First-principles data

According to r²SCAN+rVV10, Sc substituting for In (site 2 of 4) in In4GaAl3N8 (Pm) (1 in 8) has a substitution energy E_sub of -3.5 eV.
At the PET-MAD-S 1.6+D3(BJ) (machine-learned potential) level, a substitutional tungsten impurity at the niobium site (W_Nb) in hexagonal LiNbO2 (#194) (1 of 8 replaced) shows a substitution energy E_sub of 2.4 eV.
According to r²SCAN+rVV10, Bi substituting for Sn in VSnO2 (R-3m) (1 in 7) (remark: doubtful: the cells may differ in a second way, such as a distortion that only some of them made, so their differences needn't come from the stated change) has a substitution energy E_sub of 0.6 eV.
According to LDA, a substitutional hafnium impurity at the yttrium site (Hf_Y) (next to 5 P and 1 Se) in tetragonal Y4P3Se (#139) (1 of 16 replaced) (remark: doubtful: it includes the strain energy of another functional's geometry) has a substitution energy E_sub of 1.2 eV.
At the r²SCAN level, a substitutional nitrogen impurity at the oxygen site (N_O) in tetragonal Ca4AsBiO (#107) (1 of 5 replaced) shows a substitution energy E_sub of 4.8 eV.
At the r²SCAN+rVV10 level, a substitutional sulfur impurity at the iodine site (S_I) in hexagonal SrHOI (#186) (1 of 8 replaced) shows a substitution energy E_sub of 2.4 eV.
At the PET-OMat-S (machine-learned potential) level, Hf substituting for La (16-fold site) in La3Ir7Pt2 (C2/m) (1 in 9) shows a substitution energy E_sub of 0.1 eV.
According to TM, a substitutional titanium impurity at the tantalum site (Ti_Ta) in hexagonal TaB2 (1 of 8 replaced) has a substitution energy E_sub of -1.5 eV.
According to optB88-vdW, a substitutional lutetium impurity at the indium site (Lu_In) in chalcopyrite AgInTe2 (1 of 8 replaced) has a substitution energy E_sub of -1.7 eV.
At the MACE-MPA-0 (machine-learned potential) level, a substitutional germanium impurity at the tin site (Ge_Sn) in trigonal SnB2O3F2 (#157) (1 of 8 replaced) (remark: doubtful: it includes the strain energy of another functional's geometry) shows a substitution energy E_sub of 0.6 eV.
According to r²SCAN, a substitutional manganese impurity at the tungsten site (Mn_W) in inverse trirutile WV2O6 (1 of 4 replaced) (remark: doubtful) has a substitution energy E_sub of 0.7 eV.
According to HSE06, a substitutional cadmium impurity at the gallium site (Cd_Ga) in tetragonal Ga2Se2Te (#109) (1 of 12 replaced) (remark: doubtful: it includes the strain energy of another functional's geometry) has a substitution energy E_sub of 1.4 eV.
At the HSE06 level, a substitutional manganese impurity at the germanium site (Mn_Ge) (site 2 of 3) in CaGeO3 wollastonite (1 of 6 replaced) shows a substitution energy E_sub of 1.5 eV.
At the optPBE-vdW level, a substitutional calcium impurity at the yttrium site (Ca_Y) (8-fold site) in tetragonal LaY3Ag2 (#123) (1 of 12 replaced) shows a substitution energy E_sub of -0.1 eV.
According to PBEsol, a substitutional arsenic impurity at the silicon site (As_Si) in tetragonal BaCuAlSi2 (#119) (1 of 10 replaced) has a substitution energy E_sub of -0.3 eV.
According to SevenNet-0 (machine-learned potential), a substitutional bismuth impurity at the tantalum site (Bi_Ta) in tetragonal Hf3TaMn4 (#123) (1 of 4 replaced) has a substitution energy E_sub of 2.1 eV.
At the LDA level, I substituting for Cl in Cs2CdSnCl6 (Fm-3m) (1 in 18) (remark: doubtful: it includes the strain energy of another functional's geometry) shows a substitution energy E_sub of 0.9 eV.
According to r²SCAN+SOC, a substitutional gold impurity at the indium site (Au_In) in D019 Ti3In (1 of 6 replaced) has a substitution energy E_sub of 0.0 eV.
According to r²SCAN+D3(BJ)+SOC, a substitutional germanium impurity at the arsenic site (Ge_As) in tetragonal CuGa3As2Se2 (#115) (1 of 8 replaced) (remark: doubtful: it includes the strain energy of another functional's geometry) has a substitution energy E_sub of 1.0 eV.
According to HSE06, a substitutional cobalt impurity at the nickel site (Co_Ni) in tetragonal ordered PtNiGe0.5Si0.5 (#99) (1 of 8 replaced) has a substitution energy E_sub of 0.9 eV.
According to rev-vdW-DF2, a substitutional sulfur impurity at the nitrogen site (S_N) (next to 2 Ge and 1 Hf) in monoclinic HfGeN2O (#8) (1 of 14 replaced) (remark: doubtful: it includes the strain energy of another functional's geometry) has a substitution energy E_sub of 0.6 eV.
At the PBEsol level, a substitutional antimony impurity at the tin site (Sb_Sn) in cubic RhSn2 (#225) (1 of 16 replaced) shows a substitution energy E_sub of 0.1 eV.
According to PET-OMat-S (machine-learned potential), Fe substituting for Si in HfNi2Si2 (I4/mmm) (1 in 10) has a substitution energy E_sub of 2.2 eV.
At the LAK level, a substitutional silver impurity at the tellurium site (Ag_Te) (next to 3 As) in trigonal Ge2As2Te5 (#164) (1 of 20 replaced) (remark: doubtful: it includes the strain energy of another functional's geometry) shows a substitution energy E_sub of 1.0 eV.